First-principles data

| compound | symmetry | system | theory | remark | highest Γ-point phonon frequency [cm⁻¹] |
|---|---|---|---|---|---|
| intermetallic Nb2Pt5Al | Pmmm, orthorhombic | - | PET-OMat-S (machine-learned potential) | without LO-TO splitting | 302 |
| Cd2HgS2Se | Imm2, orthorhombic | - | PET-MAD-S 1.6 (machine-learned potential) | without LO-TO splitting | 275 |
| SrP6 | Pm-3m | - | PET-OMat-S (machine-learned potential) | without LO-TO splitting | 556 |
| magnesium silver phosphide MgAgP | P4/nmm, tetragonal | - | BEEF-vdW | without LO-TO splitting | 315 |
| intermetallic Ti3Ga2 | P4/mbm, tetragonal | - | DFT (LDA) | without LO-TO splitting | 346 |
| intermetallic Pd6CoPtNi4 | Amm2, orthorhombic | - | PET-OMat-S (machine-learned potential) | without LO-TO splitting | 254 |
| LaMnCoP2 | F222 | - | MACE-MPA-0 (machine-learned potential) | without LO-TO splitting | 342 |
| cesium potassium fluoride CsK2F3 | P-3m1, trigonal | - | DFT-PBEsol | without LO-TO splitting | 273 |
| lead zirconium tin oxide Pb2ZrSnO6 | P4mm, tetragonal | on the lattice of Pb2ZrTiO6 | DFT-PBEsol | without LO-TO splitting | 723 |
| RbMgP | P4/nmm | - | DFT-PBEsol | without LO-TO splitting | 334 |
| intermetallic Pd2NiSn | P4/mmm, tetragonal | - | DFT-HSE06 | without LO-TO splitting | 217 |
| intermetallic ZrAg2Ga | Fm-3m, cubic | - | MACE-MPA-0 (machine-learned potential) | without LO-TO splitting | 173 |
| Pt2ZrTeSe5 | Cm | - | MACE-MPA-0 (machine-learned potential) | without LO-TO splitting | 227 |
| rubidium silver platinum fluoride RbAgPtF6 | P312, trigonal | - | DFT-PBEsol | without LO-TO splitting | 567 |
| BaAuLiGe2 | I-4m2 | - | SevenNet-0 (machine-learned potential) | without LO-TO splitting | 291 |
| CaAgBi2 | P4/nmm | - | DFT (LDA) | without LO-TO splitting | 176 |
| intermetallic Ir4Ru5Ni | P4/mmm, tetragonal | - | SevenNet-0 (machine-learned potential) | without LO-TO splitting | 286 |
| intermetallic TaV2Mo3 | I4/mmm, tetragonal | - | DFT-PBEsol | without LO-TO splitting | 301 |
| gold molybdenum oxide Au2Mo2O7 | P-1, triclinic | - | DFT-PBEsol | without LO-TO splitting | 996 |
| BaCaAsBr | R-3m, rhombohedral | - | SevenNet-0 (machine-learned potential) | without LO-TO splitting | 177 |
| Mg2Hg2STe3 | P3m1, trigonal | - | MACE-MPA-0+D3(BJ) (machine-learned potential) | without LO-TO splitting | 337 |
| strontium lutetium indium telluride Sr2LuInTe4 | P2/m, monoclinic | - | DFT-PBEsol | without LO-TO splitting | 148 |
| Ca2Sb3AsP2 | P1, triclinic | - | PET-OMat-S (machine-learned potential) | without LO-TO splitting | 408 |
| Cu2CdPbS3Te | Cm | - | DFT-PBEsol | without LO-TO splitting | 284 |